Calculated properties

Task: estimate the r2SCAN+rVV10 result for R-3m NaYS2(0001) on R-3m Bi2Se3(0001).
Answer: interfacial work of separation 0.32 J/m2, minimum atom–atom distance between film and substrate 3.14 Å and interface dipole -1.00 eV

Task: estimate the dielectric-dependent PBE0 result for the Si/amorphous Nb0.7B0.3O2.2 interface (remark: a learned potential made the glass; this method failed its lab check).
Answer: computed Eg,ins 5.450 eV

Q: What does r2SCAN with HSE06 band edges give for Ho on GaN(0001) (remark: this method failed its lab check; 4f levels left out)?
A: The barrier height ΦBn is 0.93 eV and the barrier height ΦBp is 2.22 eV.

Task: estimate the r2SCAN result for the CaSi/Si (111) metal-semiconductor junction, with Sn segregated at the interface.
Answer: interfacial energy 0.56 J/m2